Computed values

Q: What does r2SCAN give for La2CoGa6 (Fm-3m)?
A: The d ln μ/d ln V of the magnetic moment μ is 21.7 and the bulk modulus is 78.3 GPa.

Task: estimate the r2SCAN+rVV10 result for Ba3MnUS6 (R-3c).
Answer: principal component of the electric field gradient at the barium site 5.11 ×10²¹ V/m², η of the EFG at Ba 0.17, modulus of the barium nuclear quadrupole coupling e²Qq/h 29.1 MHz, highest-frequency Ba NQR line 14.6 MHz, principal component of the electric field gradient at the manganese site -1.25 ×10²¹ V/m² and η of the EFG at Mn 0.00

Task: estimate the r2SCAN result for the 119Sn Mössbauer effect in Sr3PdSn3 (C2/m).
Answer: mean IS (vs. CaSnO3 or SnO2) 1.99 mm/s

Q: What does r2SCAN give for Y3Ag4Zn2 (C2/m)?
A: The optical dielectric constant (real part, 633 nm) is -12 and the imaginary part of the dielectric function at 633 nm is 10.

Task: estimate the r2SCAN+rVV10 result for K2PdBr2Cl4 (I4/mmm).
Answer: CBM effective mass 0.55 m_0

Q: What does r2SCAN+rVV10 give for Ca6Bi2AsP (P21/c)?
A: The ∂E_g/∂p is 57.3 meV/GPa, the calculated dE_g/d ln V is -2.29 eV, the calculated a_V (lowest direct gap) is -2.29 eV and the bulk modulus is 39.9 GPa.

Task: estimate the r2SCAN+U result for FeTcF6 (P-1).
Answer: atomic volume 13.1 Å3/atom

Q: What does r2SCAN+U+rVV10 give for TlNiRhCl6 (P312)?
A: The VB1–VB2 splitting in the spin channel of the VBM is 0.01 eV.